Q: What does r2SCAN give for kesterite Ag2ZnSiS4 (temperature: 100)?
A: The lattice thermal conductivity along c at 100 K by the Boltzmann equation in r2SCAN is 2.42 W/(m K).